Calculated properties

| crystal | case | method | remark | In 3d core-level binding energy shift relative to the In average in the defect-free film [eV] |
|---|---|---|---|---|
| amorphous-phase InGaZnO4 | In atom (neighbours O at 2.07, 2.09, 2.19, 2.20 and 2.21 Å; nearest metal In at 3.23 Å; 2.36 Å from the defect) at an O vacancy (charge +2; the missing O was bonded to 1 In, 2 Ga and 1 Zn; nearest metals Ga at 2.3 Å, In at 2.4 Å, Ga at 2.5 Å, Ga at 2.8 Å and Zn at 2.9 Å) | HSE06 ΔSCF on r2SCAN geometries | not checked against measurements; a learned potential made the glass; without the cell's charged background, about 0.2 eV higher per unit of positive charge | 0.53 |